Simulation summary

r2SCAN+D3(BJ) gives CuAsSe4 (C2/m) a ρ_calc of 6.422 g/cm³, a nearest-neighbor distance averaged over all atoms of 2.536 Å, an a of 11.60 Å, a b-axis length of 3.750 Å, a c of 6.439 Å and a lattice angle β of the conventional cell of 123.0 deg.
DFT (r2SCAN) gives AgSn2Sb (Imma) a ρ_calc of 7.359 g/cm³, a nearest-neighbor distance averaged over all atoms of 2.923 Å, an a of 8.505 Å, a b-axis length of 11.87 Å and a c of 8.353 Å.
DFT (r2SCAN) predicts that C15 NbCr₂ (Fd3̄m) (-1% [110] uniaxial strain) has a ρ_calc of 7.990 g/cm³, a nearest-neighbor distance averaged over all atoms of 2.565 Å, a smallest first-neighbour distance of chromium of 2.414 Å, a maximum distance from Cr to its first-shell neighbors of 2.444 Å and a ⟨ε_⊥⟩ of 0.390 %. In experiments on unstrained NbCr2 (C15, Fd-3m), the density is 7.7 g/cm³ (298 K).
DFT (r2SCAN) gives FeRuPtAu5 (Pmm2) a ρ_calc of 17.05 g/cm³, a nearest-neighbor distance averaged over all atoms of 2.756 Å, an a of 3.934 Å, a b-axis length of 4.111 Å, a c of 8.052 Å and a ⟨d_NN⟩ (Ru site, 12-fold coordination) of 2.810 Å.
DFT (r2SCAN) predicts that Ti8Cr (I4/mmm) has a ρ_calc of 4.850 g/cm³, a nearest-neighbor distance averaged over all atoms of 2.676 Å, an a of 9.762 Å, a c of 3.125 Å and an average Ti-site bond length (first coordination sphere) of 2.905 Å.
DFT (r2SCAN) gives InGaB₂Sb₄ (P1) a ρ_calc of 5.851 g/cm³, a nearest-neighbor distance averaged over all atoms of 2.447 Å, an a of 8.292 Å, a b-axis length of 8.292 Å and a c of 9.058 Å.
hybrid DFT (HSE06) predicts that Tl₂PbF₂I₄ (I4/mmm) has a ρ_calc of 6.122 g/cm³, a nearest-neighbor distance averaged over all atoms of 2.822 Å, an a of 8.202 Å, a c of 9.366 Å and a ⟨d_NN⟩ (Tl site, 12-fold coordination) of 3.854 Å.
DFT-PBEsol gives Co₅Al₄Ge (P4/mmm) a ρ_calc of 6.943 g/cm³, a nearest-neighbor distance averaged over all atoms of 2.440 Å, an a of 2.834 Å, a c of 14.15 Å and a ⟨d_NN⟩ (Ge site, 8-fold coordination) of 2.428 Å.
DFT (r2SCAN) predicts that CuZn₇ (Fm3̄m) has a ρ_calc of 7.875 g/cm³, a nearest-neighbor distance averaged over all atoms of 2.688 Å, an a of 7.604 Å and a ⟨d_NN⟩ (Cu site, 12-fold coordination) of 2.688 Å.
DFT (r2SCAN) predicts that GeCN₂ (P6₃/mmc) has a ρ_calc of 3.474 g/cm³, a nearest-neighbor distance averaged over all atoms of 1.522 Å, an a of 3.566 Å, a c of 9.778 Å and a ⟨d_NN⟩ (Ge site, 6-fold coordination) of 2.389 Å.
hybrid DFT (HSE06) predicts that Ag₃NbS₃Se (R3m) has a ρ_calc of 4.222 g/cm³, a nearest-neighbor distance averaged over all atoms of 2.416 Å, an a of 8.796 Å, a c of 10.42 Å and a ⟨d_NN⟩ (Ag site, 6-fold coordination) of 2.744 Å.
DFT (r2SCAN) predicts that W₃Pt (Pm3̄n) (biaxially strained by +1% in the (001) plane) has a ρ_calc of 19.39 g/cm³, a nearest-neighbor distance averaged over all atoms of 2.586 Å, a smallest first-neighbour distance of platinum of 2.798 Å, a maximum distance from Pt to its first-shell neighbors of 2.829 Å and a (001) out-of-plane strain of -0.545 %.
r2SCAN+D3(BJ) predicts that AtIBr₂ (Cmc2₁) has a ρ_calc of 5.141 g/cm³, a nearest-neighbor distance averaged over all atoms of 2.695 Å, an a of 7.554 Å, a b-axis length of 9.267 Å, a c of 9.167 Å and an average I-site bond length (first coordination sphere) of 2.666 Å.
HSE06+D3 predicts that C₂H₆IAs (Pbca) has a ρ_calc of 2.628 g/cm³, a nearest-neighbor distance averaged over all atoms of 1.327 Å, an a of 6.673 Å, a b-axis length of 11.17 Å, a c of 15.73 Å and a ⟨d_NN⟩ (As site, 2-fold coordination) of 1.957 Å.
DFT-PBEsol gives Cu₅Co₂Ni₅ (C2/m) a ρ_calc of 9.376 g/cm³, a nearest-neighbor distance averaged over all atoms of 2.443 Å, an a of 10.47 Å, a b-axis length of 3.475 Å, a c of 7.915 Å and a lattice angle β of the conventional cell of 116.3 deg.
hybrid DFT (HSE06) gives SrSn₄Se₄S (Immm) a ρ_calc of 5.503 g/cm³, a nearest-neighbor distance averaged over all atoms of 3.000 Å, an a of 4.272 Å, a b-axis length of 6.015 Å, a c of 21.38 Å and a ⟨d_NN⟩ (Sn site, 6-fold coordination) of 3.009 Å.